{"formula": "MgSn2GeO4", "case": "sheet", "xc": "PBEsol", "remark": "doubtful", "VBM depth below vacuum [eV]": 5.3}
{"formula": "Hf2ZrSSe5", "sg": "Cm, #8", "case": "2D form, 1-layer", "xc": "LDA", "remark": "doubtful", "VBM depth below vacuum [eV]": 5.9}
{"formula": "GaIn3As4 (11-20) surface", "sg": "R3m, #160", "case": "10.8 Å thin film", "xc": "r2SCAN", "VBM depth below vacuum [eV]": 5.1}
{"formula": "SnSiGe2 (11-20) surface", "sg": "R3m, #160", "case": "slab thickness 4.1 Å, H-passivated", "xc": "PBE", "VBM depth below vacuum [eV]": 4.9}